Crystal & Space group & Method & Result \\
\hline
AgZn2GaSe4 & Pm & r²SCAN & Ag root mean square displacement (1D RMSD) at 0 K 0.055 Å; Zn root mean square displacement (1D RMSD) at 0 K 0.051 Å; Ga root mean square displacement (1D RMSD) at 0 K 0.045 Å; Se root mean square displacement (1D RMSD) at 0 K 0.045 Å \\
Cu2ZnSiSe2S2 & C2 & r²SCAN & Cu root mean square displacement (1D RMSD) at 0 K 0.052 Å; Zn root mean square displacement (1D RMSD) at 0 K 0.049 Å; Si root mean square displacement (1D RMSD) at 0 K 0.048 Å; Se root mean square displacement (1D RMSD) at 0 K 0.041 Å; S root mean square displacement (1D RMSD) at 0 K 0.049 Å \\